Sc2NiP in Amm2 | r2SCAN | ρ 4.47 g cm⁻³ | energy relative to competing phases -15 meV atom⁻¹ | atomization energy per atom 5.11 eV per atom | density of states at the Fermi level 0.48 per eV per atom
LiIn in Fd-3m | r2SCAN | ρ 5.08 g cm⁻³ | energy relative to competing phases 12 meV atom⁻¹ | atomization energy per atom 2.35 eV per atom | density of states at the Fermi level 0.16 per eV per atom; vs experimental value: density = 5.158 g/cm³ (single crystal, 293 K)
TaAgK2Te4 in Fddd | r2SCAN+rVV10 | ρ 5.09 g cm⁻³ | energy relative to competing phases -4 meV atom⁻¹ | atomization energy per atom 3.63 eV per atom
Cu2NaO2 in Pnma | r2SCAN | ρ 5.11 g cm⁻³ | energy relative to competing phases -31 meV atom⁻¹ | atomization energy per atom 3.91 eV per atom
ordered AgTe0.5S1.5 in Cc | r2SCAN | ρ 5.14 g cm⁻³ | energy relative to competing phases -15 meV atom⁻¹ | atomization energy per atom 2.90 eV per atom
PdGd in Cmcm | r2SCAN | ρ 9.58 g cm⁻³ | energy relative to competing phases -62 meV atom⁻¹ | atomization energy per atom 4.91 eV per atom | density of states at the Fermi level 0.66 per eV per atom
La6FeTl2 in C2/m | r2SCAN+rVV10 | ρ 7.77 g cm⁻³ | energy relative to competing phases 51 meV atom⁻¹ | atomization energy per atom 4.13 eV per atom | density of states at the Fermi level 0.72 per eV per atom
Sn3Pb in P-4m2 | r2SCAN+rVV10 | ρ 6.43 g cm⁻³ | energy relative to competing phases 86 meV atom⁻¹ | atomization energy per atom 3.29 eV per atom | density of states at the Fermi level 0.09 per eV per atom
CePa2O7 in Immm | r2SCAN+rVV10 | ρ 9.98 g cm⁻³ | energy relative to competing phases 123 meV atom⁻¹ | atomization energy per atom 7.53 eV per atom
LaCF in C2/m | rev-vdW-DF2 | ρ 5.74 g cm⁻³ | energy relative to competing phases -8 meV atom⁻¹ | density of states at the Fermi level 0.31 per eV per atom
Mg6N3I2Br in P-3m1 | r2SCAN | ρ 4.30 g cm⁻³ | energy relative to competing phases 213 meV atom⁻¹ | atomization energy per atom 3.26 eV per atom
chalcopyrite SnBeAs2 | r2SCAN+rVV10 | ρ 5.23 g cm⁻³ | energy relative to competing phases -77 meV atom⁻¹ | atomization energy per atom 3.61 eV per atom
Ba2Cu(AsO4)2 in C2/m | r2SCAN+U | ρ 4.56 g cm⁻³ | energy relative to competing phases 3 meV atom⁻¹
RbRuF6 in R-3m | r2SCAN | ρ 3.85 g cm⁻³ | energy relative to competing phases -168 meV atom⁻¹ | atomization energy per atom 3.93 eV per atom
FeTaB in P-62m | r2SCAN | ρ 12.49 g cm⁻³ | energy relative to competing phases 32 meV atom⁻¹ | atomization energy per atom 6.84 eV per atom | density of states at the Fermi level 0.39 per eV per atom
ordered MgSe0.75S0.25 in R3m | r2SCAN | ρ 3.00 g cm⁻³ | energy relative to competing phases 19 meV atom⁻¹ | atomization energy per atom 3.68 eV per atom